triclinic C16H12N8Se2 (space group P-1, #2), at 4.5 GPa
functional: r2SCAN+D3(BJ)
average volume per atom: 8.8 A^3/atom

fluorite TiO2 (space group Fm-3m)
functional: vdW-DF-C09
computed E_gap: 1.13 eV
lab value: TiO2 (phase not stated): band gap 3.2 eV

tetragonal Cs2AgBiCl6 (space group P4/mmm, #123), P4/mmm order with 33% unlike pairs
functional: HSE12s
remark: doubtful: it includes the strain energy of another functional's geometry
total-energy difference E − E(ordered Fm-3m): 65.43 meV/atom

orthorhombic Hf4NbMoN6 (space group Amm2, #38)
functional: PBEsol
formation energy: -1.52 eV per atom

hexagonal Y3Ni2MnAl3 (space group P-62m, #189), -2.25% biaxial strain in the (0001) plane
functional: PBEsol
N(E) within ~0.2 eV of EF: 0.719 states/eV per atom
DOS spin polarization near EF: 7.65 %
maximum site-projected spin moment: 2.595 μ_B
E(ε) − E(0): 5.302 meV/atom
average in-plane stress (tensile positive): -1.880 GPa

C3H5AuFN (space group P21/m)
functional: PBEsol+D3
remark: doubtful
electron effective mass m*: 1.77 mₑ

tetragonal Zr2CoPtCu2Ga2 (space group P-4m2, #115)
functional: PBEsol
average volume per atom: 14.8 A^3/atom

cubic NbCoPtAl (space group F-43m, #216)
functional: PBEsol
formation energy: -0.46 eV per atom

monoclinic LiY2RuO6 (space group C2/m, #12)
functional: HLE17
net spin moment: 0.30 Bohr magnetons per atom

monoclinic BiTeSe3 (space group P21/m, #11), at 0.5 GPa
functional: PBEsol
average volume per atom: 29.8 A^3/atom

monoclinic InTe2 (space group C2/m, #12)
functional: WC
average volume per atom: 30.6 A^3/atom

MgSe (space group P63/mmc)
functional: rev-vdW-DF2
ρ: 3.469 g/cc
mean nearest-neighbour (NN) spacing: 2.602 Å
lattice parameter a: 4.507 Å
c-axis lattice parameter: 5.619 Å
average Mg-site bond length (4 nearest neighbors): 2.654 Å
lab value: MgSe (rock salt, Fm-3m): density 4.21 g/cm³

hexagonal BI3 (space group P63/m, #176), at 8 GPa
functional: N12-SX
computed E_gap: 2.53 eV

trigonal Al6N2P3As (space group P3m1, #156)
functional: PBEsol
average volume per atom: 17.2 A^3/atom

orthorhombic In2Ga2Te3S (space group Cmcm, #63)
functional: PBEsol
average volume per atom: 27.1 A^3/atom

WC-type RuB, +0.8% uniaxial strain along [11-20]
functional: optB88-vdW
average volume per atom: 10.3 A^3/atom